{"compound": "Au5Sn", "space_group": "No. 155", "method": "PBEsol", "crystallographic density D_x [g/cm^3]": 17.08, "ΔE vs. competing phases [meV per atom]": 9, "DOS at E_F [per eV per atom]": 0.29, "measured": "density = 17.08 g/cm³ (ζ', hcp)"}
{"compound": "Ba2PdO4", "space_group": "I4/mmm", "method": "r2SCAN", "elongation ratio of the Wulff shape": 1, "ECS flatness": 1.567, "relative area of the most exposed facet family in the Wulff construction [%]": 47, "mean specific surface energy of the Wulff polyhedron [J m⁻²]": 0.64, "formation energy of a 5 nm nanoparticle [eV per atom]": -1.886, "sphericity of the Wulff shape": 0.83}
{"compound": "Zn2TeS", "space_group": "No. 8", "method": "HSE06", "calculated direct gap E_g^dir [eV]": 2.16, "calculated band gap with SOC [eV]": 2.04, "measured": "ZnS0.5Te0.5 (alloy): band gap = 2.36 eV"}
{"compound": "LaNiSn", "space_group": "No. 62", "method": "r²SCAN+rVV10", "elongation ratio of the Wulff shape": 1.11, "ECS flatness": 1.01, "relative area of the most exposed facet family in the Wulff construction [%]": 34, "mean specific surface energy of the Wulff polyhedron [J m⁻²]": 1.147, "formation energy of a 5 nm nanoparticle [eV per atom]": -0.469, "sphericity of the Wulff shape": 0.94}
{"compound": "Sb8Te3(01-18) slab", "space_group": "No. 166", "method": "r²SCAN+rVV10", "specific surface energy [J m⁻²]": 0.47}
{"compound": "ScNiZn", "space_group": "No. 63", "method": "r²SCAN, at 300 K with vibrations", "mean atomic volume at room temperature (r²SCAN, lattice vibrations included) [Å3/atom]": 15.44}
{"compound": "Sb5Se", "space_group": "No. 44", "method": "r²SCAN+rVV10", "shear modulus [GPa]": 18, "Young's modulus [GPa]": 48}
{"compound": "CaMg7Zn8Si16As32", "space_group": "No. 82", "method": "r²SCANh", "formation energy [eV per atom]": -0.36}
{"compound": "NbIrZn(10-10) slab", "space_group": "No. 189", "method": "r2SCAN", "specific surface energy [J m⁻²]": 2.24}
{"compound": "Bi2Sn2S5", "space_group": "Pnma", "method": "HSE06", "calculated band gap E_g [eV]": 1.29}
{"compound": "CrB-type HfAl", "method": "r2SCAN", "elongation ratio of the Wulff shape": 1.02, "ECS flatness": 1.029, "relative area of the most exposed facet family in the Wulff construction [%]": 40, "mean specific surface energy of the Wulff polyhedron [J m⁻²]": 1.93, "formation energy of a 5 nm nanoparticle [eV per atom]": -0.168, "sphericity of the Wulff shape": 0.95}
{"compound": "In2TeS", "space_group": "No. 156", "method": "an optimally tuned hybrid with spin-orbit coupling", "calculated band gap E_g [eV]": 1.59}
{"compound": "BiNbO4", "space_group": "No. 36", "method": "r2SCAN", "formation energy [eV per atom]": -2.28}
{"compound": "TbMgGa3", "space_group": "Cmcm", "method": "r2SCAN", "bulk modulus B [GPa]": 70}
{"compound": "Ba6Ca7", "space_group": "R-3m", "method": "PBEsol", "formation energy [eV per atom]": 0.03}
{"compound": "Ca3Ag2Cl8", "space_group": "No. 12", "method": "HSE06", "calculated band gap E_g [eV]": 4.87}
{"compound": "Cs2Sb3Te6", "space_group": "No. 12", "method": "r²SCAN+rVV10", "bulk modulus B [GPa]": 24}
{"compound": "BaCuScS3", "space_group": "No. 63", "method": "HSE06 with spin-orbit coupling where it matters, at 300 K", "hole density-of-states effective mass (HSE06) [m0]": 0.81}
{"compound": "Ho4PdGa12", "space_group": "Im-3m", "method": "r2SCAN", "crystallographic density D_x [g/cm^3]": 8.57, "ΔE vs. competing phases [meV per atom]": -15, "DOS at E_F [per eV per atom]": 0.18}
{"compound": "SrZr(BO3)2", "space_group": "R-3", "method": "HSE06", "calculated direct gap E_g^dir [eV]": 6.49}
{"compound": "Tl2CdGeTe4(110) slab", "space_group": "No. 121", "method": "r²SCAN+rVV10", "remark": "may be polar", "specific surface energy [J m⁻²]": 0.54}
{"compound": "Hf2Zr8MnSb5(110) slab", "space_group": "No. 97", "method": "r2SCAN", "electron work function [eV]": 3.89}
{"compound": "CaSc2Rh3", "space_group": "No. 123", "method": "r2SCAN", "net spin moment [μ_B/atom]": 0.00}
{"compound": "Na2Ni3O5", "space_group": "No. 12", "method": "r²SCAN+U", "bulk modulus B [GPa]": 132}